## gaseous SO(OH)2, name: sulfurous acid
binary-encounter-Bethe (BEB) theory on Hartree-Fock orbitals with an ωB97M-V threshold results
peak total electron-impact ionization cross section: 7.16 Å²

## hydroxylated monoclinic HfO$_{2}$($\bar{1}$11) surface (2.3 terminal OH/nm², 2.3 bridging OH/nm²), O atom (bonded to 2 H, and to Hf of the surface; donating an H bond to O) of intact adsorbed H2O, adsorption density 0.76 nm⁻²
r2SCAN ΔSCF on r2SCAN+rVV10 geometries results
remark: its lab check passed, but had no case like this
core-level O 1s binding energy (from the vacuum level of the adsorbate-free surface, calibrated to one measured line): 538.45 eV
core-level O 1s binding-energy shift (relative to the substrate's own line): 3.25 eV
initial-state part of the O 1s shift (relative to the substrate's own line): 1.32 eV
final-state (screening) part of the O 1s shift (relative to the substrate's own line): 1.93 eV

## ferroelectric o-phase (Pca21) Hf$_{0.5}$Zr$_{0.5}$O$_{2}$ (111) layer between two grounded Ru (0001) contacts, thickness: 6 cation planes, alloy: ordered, electrodes: hcp Ru strained to the film, model: abrupt single-domain, P reference: cubic fluorite, top interface: +1/2 H per outermost cation, P direction: bottom to top
r2SCAN+rVV10 results
remark: not checked against measurements
out-of-plane electric field in the film (negative if it opposes the polarization): 0.6 MV/cm

## (001)-oriented TiO$_{2}$/HfO$_{2}$ superlattice in the rutile structure, fully relaxed C2/m cell, repeat of 5 + 1 cation layers, referred to ideal rutile axes, a no longer than b
PBEsol on r2SCAN+rVV10 geometries results
remark: this method missed its lab check; the rutile cell can't hold a distortion that may lower it
optical permittivity along a: 6.72
optical permittivity along b: 6.72
optical permittivity along c: 7.90

## A-La$_{2}$O$_{3}$, nitrogen interstitial defect (N$_{i}$)
DD-RSH-CAM results
remark: a lower state may be missing; a further charge may be stable; this method missed its lab check
highest stable charge: 3 e

## HF-aided aqueous reaction of water with the SiO$_{2}$ model cluster SiF$_{3}$-OSi(OH)$_{3}$ that breaks the Si–O bond, with 3 extra explicit water molecules and 1 M etchant, via an associative route
ωB97M-V/SMD//B3LYP-D4 results
remark: this method missed its lab check
Gibbs energy of the reactant complex relative to the separated reactants (25 °C): 22.4 kJ/mol
Gibbs energy of the first transition state relative to the separated reactants (Si-O forms and H transfer, 25 °C): 28.0 kJ/mol
Gibbs energy of the first intermediate relative to the separated reactants (adduct, 25 °C): 18.5 kJ/mol
Gibbs energy of the second intermediate relative to the separated reactants (adduct, 25 °C): 15.2 kJ/mol
Gibbs energy of the third intermediate relative to the separated reactants (adduct, 25 °C): 32.7 kJ/mol
Gibbs energy of the fourth transition state relative to the separated reactants (Si-O breaks, 25 °C): 36.6 kJ/mol

## RhCl adsorbed on O-precovered Rh(211) with 7.5 O atoms per nm², lateral cell area: 1.07 nm²
r2SCAN+rVV10//rev-vdW-DF2 results
remark: the same calculation in rev-vdW-DF2 missed its lab check on clean surfaces; the layer rearranges into a higher form than its reference, and a lower one may exist; the slab's lower magnetic state isn't used
formation energy (against Rh(s), HCl(g) and H2(g)): -0.64 eV
change in adsorption energy from the clean surface (positive if weaker): 0.74 eV

## the product complex of the gas-phase ligand exchange HfF4 + TiCl4 → HfClF3 + TiCl3F, singlet
PW6B95-D3(BJ)//ωB97X-D3(BJ) results
remark: not checked against measurements
enthalpy at 298 K relative to the separated reactants: -55.9 kJ/mol

## α-Al$_{2}$O$_{3}$, silicon-hydrogen pair (Si$_{Al}$–H$_{i}$), charge +1, spin 1/2, about C1 symmetry, nucleus: O with 4 Al at 1.84 to 1.98 Å and 1 H at 2.03 Å, 2.03 Å from the atom with the most spin
DFT-HSE06 results
remark: this charge is never the stable one
principal ¹⁷O hyperfine value (smallest in size): -29.2 MHz
principal ¹⁷O hyperfine value (middle in size): -29.3 MHz
principal ¹⁷O hyperfine value (largest in size): -56.4 MHz
core-polarization part of the isotropic ¹⁷O hyperfine coupling: 6.64 MHz

## H–Si bond cleavage in adsorbed SiH on Ni(111), leaving H* and Si*
harmonic transition-state theory on RPBE//rev-vdW-DF2 results
remark: the saddle is mainly another motion than the bond's breaking
log10 of the forward rate constant in s⁻¹ (200 °C): 6.9
log10 of the forward rate constant in s⁻¹ (300 °C): 8.0
log10 of the forward rate constant in s⁻¹ (400 °C): 8.8
log10 of the backward rate constant in s⁻¹ (300 °C, per site at unit coverages): 7.4

## gas-phase ion-pair formation e⁻ + Mo(NtBu)H2 → MoH2⁻ + NtBu⁺ (rearranged) + e⁻
r2SCAN-D4//ωB97X-D3(BJ) results
remark: not checked against measurements
thermochemical threshold energy at 0 K: 9.24 eV

## the gas-phase dissociative electron attachment e⁻ + BaH2 → BaH⁻ + H
CCSD(T)//ωB97X-D3(BJ) results
remark: not checked against measurements
thermochemical threshold energy at 0 K: 1.55 eV

## amorphous In-Zn oxide (In:Zn = 1:1), Zn atom (bonded to 4 O; 3.30 Å from the defect) at interstitial H (charge -1; as H on metal; nearest metals Zn at 1.7 Å, Zn at 1.8 Å, In at 2.2 Å, Zn at 3.3 Å and Zn at 3.3 Å)
DFT-r2SCAN results
remark: not checked against measurements; a learned potential made the glass; usually not the lowest form at this charge; includes a lasting rearrangement of the glass; without the cell's charged background, about 0.2 eV higher per unit of positive charge; with the core hole its sign may differ
initial-state Zn 1s binding-energy shift (relative to its element's mean in the defect-free film): 0.34 eV
initial-state Zn 1s binding-energy shift (relative to the same atom without the defect): 0.14 eV

## gas-phase reaction GaMe(OH)2 → GaMe(OH) + OH
a collision-limit estimate on r2SCAN-D4//PBE0-D3(BJ) results
remark: not checked against measurements
log10 of an upper bound on the high-pressure rate constant in s⁻¹ (200 °C): -28.2
log10 of an upper bound on the high-pressure rate constant in s⁻¹ (300 °C): -20.1
log10 of an upper bound on the high-pressure rate constant in s⁻¹ (400 °C): -14.4

## a Ge dangling bond (backed by three Ge) near the interface of GeO2 on Ge(001), 0.9 Å into the Ge from interface 1, total charge 0, reaction: Ge• + H2 → Ge-H + H
LC-ωPBE results
remark: one path at one site in one model; not checked against measurements
energy of the initial state relative to the neutral dangling bond alone and H2 in the gas: 0.13 eV
energy of the transition state relative to the neutral dangling bond alone and H2 in the gas: 1.42 eV
energy of the final state relative to the neutral dangling bond alone and H2 in the gas: 1.31 eV
reaction energy from separated reactants to separated products: 1.23 eV

## Re(0001) at a terrace loading of 1.0 Cl/nm², etch step *ReCl4 + *Cl → ReCl5(g) (the Re is an adatom, and takes Cl from the terrace), A = 1.05 nm² per surface cell
RPBE//r2SCAN+rVV10 results
remark: not checked against measurements; a structure isn't fully relaxed
reaction energy (to the adsorbed product in its lowest form found): 0.48 eV

## reaction TiCpNCl2* → TiCpCl2* + N* on N/Ti-terminated TiN(100)
r2SCAN+rVV10//rev-vdW-DF2 results
remark: this method puts whole depositions too far uphill
reaction energy (each species adsorbed separately): 1.67 eV

## reaction Si(CH3)3(N(C(CH3)(NCH3))(CH3))* → Si(CH3)2(N(C(CH3)(NCH3))(CH3))* + CH3* on Ir(111)
RPBE//rev-vdW-DF2 results
energy of the transition state relative to the gas-phase reactant: 1.69 eV

## alpha-quartz SiO$_{2}$ (#154), platinum replacing silicon (Pt$_{Si}$), energetically preferred configuration in each charge state
DFT-HSE06 results
remark: a doubtful state; depends on the cell's size; not checked against measurements
pressure coefficient of the transition level's height above the valence band (0/-1): 80 meV/GPa
pressure coefficient of the transition level's depth below the conduction band (0/-1): 25 meV/GPa

## Si–N bond-breaking reaction between OH⁻ and Si(NH$_{2}$)$_{2}$-NH in the Si3N4 model ring Si(NH$_{2}$)$_{2}$NH(SiH$_{2}$NH) under aqueous conditions, with 3 extra explicit water molecules and 1 M etchant, via an associative route
ωB97M-V/SMD//B3LYP-D4 results
remark: this method missed its lab check
electronic energy of the reactant complex relative to the separated reactants: -34.6 kJ/mol
electronic energy of the first transition state relative to the separated reactants (Si-O forms and H transfer): -14.0 kJ/mol
electronic energy of the intermediate relative to the separated reactants (adduct): -70.4 kJ/mol
electronic energy of the second transition state relative to the separated reactants (Si-N breaks and H transfer): -51.5 kJ/mol
electronic energy of the product complex relative to the separated reactants: -163.8 kJ/mol

## gas-phase reaction SiF3(Me-amd) → SiF2(Me-amd) + F, Me-amd: N,N'-dimethylacetamidinato
CCSD(T)//PBE0-D3(BJ) results
bond dissociation enthalpy at 298 K: 677.1 kJ/mol

## ruthenium (0001) bearing a complete H adlayer in the fcc positions, O atom (in H2O2; bonded to H and O, and to Ru of the surface) of reacted O3 (split into H2O2 (with H2 from the slab, on Ru) and O (on Ru)), adsorption density 0.99 nm⁻²
RPBE ΔSCF on r2SCAN+rVV10 geometries results
remark: not checked against measurements; other products may be lower
core-level O 1s binding-energy shift (relative to O bonded to O in gaseous O3, after adding the adsorbate-free surface's work function): -3.89 eV

## gas-phase reaction Hf(CH3O)3Cp + cyclo[CH2SiH2CH2SiH2] → Hf(CH2SiH2CH2SiH2OCH3)(CH3O)2Cp, second reactant: a molecular model of a carbosilane ring of two Si; surface modeled: a low-k organosilicate
transition-state theory with Eckart tunneling on PBE0-D3(BJ)//ωB97X-D3(BJ) results
remark: not checked against measurements
log10 of the rate constant in cm³ molecule⁻¹ s⁻¹ (100 °C, high-pressure limit): -24.2
log10 of the rate constant in cm³ molecule⁻¹ s⁻¹ (200 °C, high-pressure limit): -22.7
log10 of the rate constant in cm³ molecule⁻¹ s⁻¹ (300 °C, high-pressure limit): -21.6
log10 of the rate constant in cm³ molecule⁻¹ s⁻¹ (400 °C, high-pressure limit): -20.9

## beta-Si$_{3}$N$_{4}$ (#176), vacancy on the silicon sublattice (V$_{Si}$), μ$_{tot}$(q = -2) = 0 μB, μ$_{tot}$(q = -3) = 1 μB
DD-r2SCAN results
transition level above valence band (-2/-3): 3.24 eV
transition level below conduction band (-2/-3): 3.71 eV

## one Ga atom on free-standing monolayer 1H-WSe2 with a vacancy of one W and all its six Se neighbours, where it lands
r2SCAN+rVV10 results
remark: the spin state depends on the k-mesh
Hirshfeld moment of Ga: 0.00 μB
net spin moment: 3 μB

## V_O–S complex near the a-SiO$_{2}$/a-InGaZnO$_{4}$ interface, model 2, at a depth of 1.2 Å in amorphous InGaZnO$_{4}$ from interface 1
HISS results
remark: one site in one model; a metastable level in HSE06; includes a wider rearrangement of the stack; the same calculation in HSE06 missed its lab check
transition level above valence band of amorphous InGaZnO4 (+1/0): 1.08 eV

## second transition state in the aqueous cleavage of the Si-C bond of Si(OH)F2-CH3 (a cluster model of a low-k organosilicate) by F⁻, 3 further explicit waters, etchant at 1 mol/L, associative path; at this point: Si-O forms, Si-C breaks and H transfer
ωB97M-V/SMD//B3LYP-D4 results
Si-C Wiberg bond order (bond to the leaving group): 0.36
intrinsic atomic orbital charge on the central Si: 1.94 e
intrinsic atomic orbital charge on the leaving C: -0.91 e
Si-O Wiberg bond order (forming bond): 0.42

## La-doped tetragonal (P42/nmc) Hf$_{0.5}$Zr$_{0.5}$O$_{2}$ with La on 12.5% of cation sites and compensating vacancies on 3.12% of O sites, Hf$_{14}$Zr$_{14}$La$_{4}$O$_{62}$ SQS supercell, one configuration, matched to the polar phase's (001) plane at +2% biaxial strain, own lowest-energy orientation
DFT-PBEsol results
remark: the same calculation in r2SCAN+rVV10 missed its lab check; the tetragonal cell is distorted, and is tetragonal only on average
mean static permittivity (at fixed strain): 39.4
static permittivity normal to the film (at fixed strain, with its fourfold axis in the film's plane): 43.3
lowest principal static permittivity (at fixed strain): 33.1
middle principal static permittivity (at fixed strain): 36.5
highest principal static permittivity (at fixed strain): 48.7

## ordered Hf$_{0.5}$Zr$_{0.5}$O$_{2}$ (#4), chromium replacing zirconium (Cr$_{Zr}$), chemically ordered alloy
G₀W₀@r2SCAN + r2SCAN relaxation energies results
remark: less sure for a partly filled d or f shell; the host's gap may be too narrow; not converged with the cell's size; not checked against measurements
transition level above valence band (+2/+1): 0.90 eV

## V_O at the 180° (010) domain wall in orthorhombic Pca2_1 Hf$_{0.5}$Zr$_{0.5}$O$_{2}$, with the tetragonal pattern reversed and the polar layers in register, which is locally Pbca, cations ordered in planes that alternate along c, at +1% biaxial strain across the polar axis, charge +2, defect at (0.25, 0.75, 0.25) of the non-polar parent's cell, 3-fold O site, one defect per 53 Å² of wall, wall moving with oxygen crossing the cation plane
PBEsol on r2SCAN+rVV10 geometries results
remark: not checked against measurements
barrier for the same area of wall without the defect: 0.762 eV

## gas-phase ion-pair formation e⁻ + WPhCl5 → WPhCl4⁺ + Cl⁻ + e⁻
PBE0-D3(BJ)//ωB97X-D3(BJ) results
remark: not checked against measurements
thermochemical threshold energy at 0 K: 6.11 eV

## Ir_6/ML-MoTe$_{2}$ (ML = monolayer), prior to any reaction with the substrate
r2SCAN+rVV10 results
remark: this method missed its lab check; rests on an intact structure that is metastable against reacting with the surface; the flat form isn't level
energy of the heaped or upright form less the flat-lying form: -1.14 eV